Computed values

With DFT (PBEsol), we obtain for a CrNaSe2(11-20) slab in No. 166 (7.4 Å thin film) a surface energy σ of 0.73 J/m^2.